Computed values

[RPBE//rev-vdW-DF2] the reaction Mo(OH)Cl3* + H* → MoCl3* + H2O* on Mo(110) (remark: only an estimate, as no saddle converged; further bonds break past the saddle): activation barrier from the separately adsorbed reactants = 1.92 eV
[r²SCAN+rVV10//rev-vdW-DF2] conversion of the adsorbates Al(CH₃CH(CH₂)CH₃)3Br and TiBr₃ into the adsorbates Al(CH₃CH(CH₂)CH₃)2Br and Ti(CH₃CH(CH₂)CH₃)Br₃ on Al₃Ti(110) terminated by aluminum (remark: the same calculation in rev-vdW-DF2 missed its lab check; may include the slab's own magnetism; the program warned about an electronic state): activation barrier from the separately adsorbed reactants = 0.70 eV
[rev-vdW-DF2] SiCl_ads + H_ads → HCl_ads + Si_ads on silicon-terminated IrSi(011) (lattice constants b < a < c) (remark: this method missed its lab check): activation barrier from the separately adsorbed reactants = 1.51 eV
[rev-vdW-DF2] the reaction CoCl* + H* → Co* + HCl* on Co/Si-terminated CoSi(100) (remark: this method missed its lab check; the saddle is mainly another motion than the bond's breaking): activation barrier from the separately adsorbed reactants = 1.80 eV
[rev-vdW-DF2] the reaction cyclo[CH2CHCHCHCHCHCHCH]* + O* → cyclo[CHCHCHCHCHCHCHCH]* + OH* on Cu(111) (remark: this method missed its lab check): activation barrier from the separately adsorbed reactants = 0.48 eV
[optB88-vdW//rev-vdW-DF2] reaction Rh(acac)* + O* → Rh* + CH3C(O)2CHC(CH3)O* on Rh(211), acac: acetylacetonate (remark: the same calculation in rev-vdW-DF2 missed its lab check): activation barrier from the separately adsorbed reactants = 1.58 eV
[r²SCAN+rVV10//rev-vdW-DF2] the reaction TiCpCl3* + SiCl3* → TiCpCl2* + SiCl4* on Si-terminated TiSi(210) (axes b < c < a) (remark: the same calculation in rev-vdW-DF2 missed its lab check): activation barrier from the separately adsorbed reactants = 1.06 eV
[optB88-vdW//rev-vdW-DF2] reaction TiBr* + H* → Ti* + HBr* on Al-terminated γ-TiAl(110) (remark: the same calculation in rev-vdW-DF2 missed its lab check; only an estimate, as no saddle converged): activation barrier from the separately adsorbed reactants = 2.61 eV
[RPBE//rev-vdW-DF2] reaction RuH₂(PF₃)₄* + H* → RuH(PF₃)₄* + H₂* on the Ru(0001) surface (remark: an adsorbed state has a lower form, perhaps behind a barrier; only an estimate, as no saddle converged): activation barrier from the separately adsorbed reactants = 0.59 eV
[rev-vdW-DF2] reaction TiCl* + H* → Ti* + HCl* on Si-terminated C49-TiSi2(021) (axes a < c < b) (remark: this method missed its lab check): activation barrier from the separately adsorbed reactants = 2.52 eV
[r²SCAN+rVV10//rev-vdW-DF2] reaction MoH2Cp2* + H* → MoH2(Cp)* + CpH* on Mo/N-terminated β-Mo2N(001) (remark: the same calculation in rev-vdW-DF2 missed its lab check; the saddle is only one stage's, and another may be higher; DFT didn't follow the whole path): activation barrier from the separately adsorbed reactants = 1.49 eV
[optB88-vdW//rev-vdW-DF2] reaction Ti(N(CH3)2)N* + H* → TiN* + HN(CH3)2* on N/Ti-terminated TiN(100) (remark: the same calculation in rev-vdW-DF2 missed its lab check; the saddle is only one stage's, and another may be higher; DFT didn't follow the whole path): activation barrier from the separately adsorbed reactants = 1.15 eV
[optB88-vdW//rev-vdW-DF2] NH₃* + Cl* -> NH₂* + HCl* step on the Al-terminated θ-CuAl₂(001) slab (remark: the same calculation in rev-vdW-DF2 missed its lab check; a lower minimum lies just before the saddle): activation barrier from the separately adsorbed reactants = 1.63 eV
[r²SCAN+rVV10//rev-vdW-DF2] the reaction Al(CH3)2* + TaCl5* → Al(CH3)2Cl* + TaCl4* on Al-terminated Al3Ta(110) (remark: the same calculation in rev-vdW-DF2 missed its lab check): activation barrier from the separately adsorbed reactants = 0.19 eV
[rev-vdW-DF2] reaction PtCl2(CO)2* + Si* → PtCl(CO)2* + SiCl* on Si-terminated PtSi(011) (axes b < a < c) (remark: this method missed its lab check; a pose with a barely broken bond is lower; the saddle has no imaginary mode on a rigid slab): activation barrier from the separately adsorbed reactants = 0.03 eV
[optB88-vdW//rev-vdW-DF2] the reaction Ni(C2H5)Cl* + H* → NiCl* + C2H6* on Al/Ni-terminated NiAl(110) (remark: the same calculation in rev-vdW-DF2 missed its lab check; the saddle is only one stage's, and another may be higher; DFT didn't follow the whole path): activation barrier from the separately adsorbed reactants = 0.35 eV
[optB88-vdW//rev-vdW-DF2] reaction CH₃CHC(O)CHCCC* + O* → CH₂CHC(O)CHCCC* + OH* on the Ir(211) surface (remark: the same calculation in rev-vdW-DF2 missed its lab check): activation barrier from the separately adsorbed reactants = 1.97 eV
[r²SCAN+rVV10//rev-vdW-DF2] reaction H₂O* + F* → HF* + OH* on the W(110) surface (remark: the same calculation in rev-vdW-DF2 missed its lab check; a lower minimum lies just before the saddle): activation barrier from the separately adsorbed reactants = 0.46 eV
[rev-vdW-DF2] surface reaction MoCl₅(ads) + SiI₃(ads) → MoCl₄(ads) + SiClI₃(ads) on Si-terminated tetragonal MoSi₂(112) (remark: this method missed its lab check; close to its periodic image, so may depend on the cell's size; a much lower path may exist; only an estimate, as no saddle converged; further bonds break past the saddle): activation barrier from the separately adsorbed reactants = 1.15 eV
[RPBE//rev-vdW-DF2] reaction Ni(tmeda)Cl2* + Si* → Ni(tmeda)Cl* + SiCl* on Ni-terminated δ-Ni2Si(100) (axes b < a < c), tmeda: tetramethylethylenediamine (remark: the surface itself rearranges): activation barrier from the separately adsorbed reactants = 1.03 eV
[optB88-vdW//rev-vdW-DF2] the reaction Al(N(CH3)2)2* + RhCl(CO)2* → Al(N(CH3)2)2Cl* + Rh(CO)2* on Al/Rh-terminated RhAl(110) (remark: the same calculation in rev-vdW-DF2 missed its lab check): activation barrier from the separately adsorbed reactants = 0.00 eV
[optB88-vdW//rev-vdW-DF2] reaction NH₂* + O* → NH* + OH* on the Al/Ir-terminated IrAl(110) surface (remark: the same calculation in rev-vdW-DF2 missed its lab check): activation barrier from the separately adsorbed reactants = 1.07 eV
[r²SCAN+rVV10//rev-vdW-DF2] elementary step Ta(CH₃)₃Cl₂(ads) + H(ads) → Ta(CH₃)₂Cl₂(ads) + CH₄(ads) on the Si-terminated (101̄2) surface of TaSi₂ (remark: the same calculation in rev-vdW-DF2 missed its lab check): activation barrier from the separately adsorbed reactants = 0.98 eV